Computed values

With ωB97M-V/SMD//B3LYP-D4 with no outer waters, we obtain for [MoOCl₂(OH)₃]²⁻(aq) (distorted octahedral, doublet) a Mo charge in Knizia's intrinsic atomic orbital scheme of 1.66 e, an IAO charge per coordinated Cl (avg.) of -0.71 e, a mean IAO partial charge on the OH ligands of -0.53 e, an IAO atomic charge of the oxido ligand of -0.67 e, a highest IAO charge on any H atom of 0.384 e and a net spin population (α − β) on Mo of 1.00.